DFT results

Calculations on InPS4 (space group #14) with r²SCAN+rVV10 shifted to the HSE06 gap yield a refractive index at 589 nm (at 64° from c) of 2.30, a refractive index at 589 nm (along b) of 2.44 and a refractive index at 589 nm (at 19° from a) of 2.47. Experimentally, InPS4 (I-4) has a refractive index of 2.3963 (at 546 nm, in the basal plane).
Calculations on Sr2Pd4GeP3 (space group #115) with r²SCAN yield a field gradient Vzz (Sr) of 1.47 ×10²¹ V/m², a field gradient's asymmetry (Sr) of 1, a quadrupole coupling size (Sr) of 10.8 MHz, a highest NQR line (Sr) of 1.65 MHz, a field gradient Vzz (Ge) of -13.6 ×10²¹ V/m² and a field gradient's asymmetry (Ge) of 0.00.